First-principles data

Sc<sub>5</sub>SiTe<sub>4</sub> (I4/m, tetragonal) (biaxially strained by +1.5% in the (001) plane) was studied in DFT (LDA), where its density of states within about 0.2 eV of the Fermi energy equals 0.639 states/eV per atom.
Within hybrid DFT (HSE06), HfVSb (I4/mmm) (+0.5% biaxial strain in the (110) plane) is found to have a density of states within about 0.2 eV of the Fermi energy of 0.376 states/eV per atom, a strain-induced change in total energy of 1.044 meV per atom and a half-trace of the in-plane stress tensor (compression negative) of 1.739 GPa.
Within DFT (r2SCAN), IrFe<sub>4</sub>Ti (F-43m, cubic) (uniaxial strain ε = +2.4% along [001]) (remark: doubtful) is found to have a density of states within about 0.2 eV of the Fermi energy of 0.848 states/eV per atom, a near-E<sub>F</sub> spin polarization of -57.86 %, a largest single-site spin moment (m<sub>max</sub>) of 2.728 Bohr magnetons, a local orbital moment on the most magnetic species of 0.082 Bohr magnetons, a strain-induced change in total energy of 4.241 meV per atom and a σ (uniaxial, tension positive) of 4.426 GPa.
Within OFR2, La4CoAg2 (C2/m) (at 6 GPa) is found to have a density of states within about 0.2 eV of the Fermi energy of 0.930 states/eV per atom.
Within hybrid DFT (HSE06), CsCl-type LaP is found to have a density of states within about 0.2 eV of the Fermi energy of 0.180 states/eV per atom and a Fermi-surface average of v<sub>F</sub> of 5.109 10⁵ m/s.
Al<sub>2</sub>PdIr<sub>2</sub>FeTi<sub>2</sub> (P-4m2, tetragonal) was studied in DFT (r2SCAN), where its density of states within about 0.2 eV of the Fermi energy equals 0.423 states/eV per atom, its near-E<sub>F</sub> spin polarization equals 29.96 % and its largest single-site spin moment (m<sub>max</sub>) equals 1.619 Bohr magnetons.
Mg3Y4Fe2 (P2/m) was studied in hybrid DFT (HSE06) (remark: doubtful: it relaxed to a cell whose proportions differ from the given one's by over 8%), where its density of states within about 0.2 eV of the Fermi energy equals 0.532 states/eV per atom, its near-E<sub>F</sub> spin polarization equals -0.91 % and its largest single-site spin moment (m<sub>max</sub>) equals 3.031 Bohr magnetons.
Within DFT (PBEsol), Ni<sub>3</sub>Pt<sub>2</sub>Fe<sub>2</sub> (Cmmm, orthorhombic) (uniaxial strain ε = -0.5% along [100]) is found to have a density of states within about 0.2 eV of the Fermi energy of 1.147 states/eV per atom, a near-E<sub>F</sub> spin polarization of -50.65 %, a largest single-site spin moment (m<sub>max</sub>) of 2.612 Bohr magnetons, a strain-induced change in total energy of 0.325 meV per atom and a σ (uniaxial, tension positive) of -1.159 GPa.
Within hybrid DFT (HSE06), InGa2N2Sb (P3m1) (on the lattice of InAl2N2Sb) is found to have a density of states within about 0.2 eV of the Fermi energy of 0.129 states/eV per atom.
Within SOGGA, Ir<sub>4</sub>Mn<sub>3</sub> (I4/mmm, tetragonal) is found to have a density of states within about 0.2 eV of the Fermi energy of 1.124 states/eV per atom, a near-E<sub>F</sub> spin polarization of 3.07 % and a largest single-site spin moment (m<sub>max</sub>) of 0.714 Bohr magnetons.
Within r²SCAN+rVV10, hcp Fe (P6<sub>3</sub>/mmc, hexagonal) is found to have a density of states within about 0.2 eV of the Fermi energy of 1.151 states/eV per atom and a Fermi-surface average of v<sub>F</sub> of 3.740 10⁵ m/s.
Within DFT (PBEsol), CuNiLa<sub>2</sub> (Amm2, orthorhombic) (shear strain of +6.75% between the [100] and [001] directions) is found to have a density of states within about 0.2 eV of the Fermi energy of 0.946 states/eV per atom, a Fermi-surface average of v<sub>F</sub> of 2.836 10⁵ m/s, a strain-induced change in total energy of 4.610 meV per atom and a shearing stress (τ) of 1.037 GPa.
Within DFT (r2SCAN), Al<sub>5</sub>N<sub>4</sub>P (I-4m2, tetragonal) is found to have a density of states within about 0.2 eV of the Fermi energy of 0.045 states/eV per atom.
Ir<sub>3</sub>Fe (P6<sub>3</sub>/mmc, hexagonal) (keeping the MoIr<sub>3</sub> lattice) was studied in OFR2 (remark: doubtful), where its density of states within about 0.2 eV of the Fermi energy equals 1.094 states/eV per atom.
Within DFT (r2SCAN), NiNb (Pmma, orthorhombic) is found to have a density of states within about 0.2 eV of the Fermi energy of 1.071 states/eV per atom and a Fermi-surface average of v<sub>F</sub> of 3.036 10⁵ m/s.
Within DFT (LDA), Ga<sub>2</sub>Ru<sub>3</sub>Ta<sub>3</sub> (R3m, rhombohedral) is found to have a density of states within about 0.2 eV of the Fermi energy of 0.673 states/eV per atom.